Computed values

[optB86b-vdW] TaWS4 (Cm): density of electronic states g(E) within roughly 0.2 eV on either side of the Fermi level = 0.416 states/eV per atom
[r2SCAN] HfTe2 (P-3m1), sheet, 3 layers: density of electronic states g(E) within roughly 0.2 eV on either side of the Fermi level = 0.216 states/eV per atom
[PW91] ScIrSi3 (I4mm), (100) slab, 8.1 Å thin film: density of electronic states g(E) within roughly 0.2 eV on either side of the Fermi level = 0.406 states/eV per atom
[LDA] MnFe2Co2 (Imm2), (010) surface, 3.5 Å film: density of electronic states g(E) within roughly 0.2 eV on either side of the Fermi level = 1.412 states/eV per atom, spin polarisation in the vicinity of the Fermi level = -52.57 %, largest on-site spin moment = 3.318 μ_B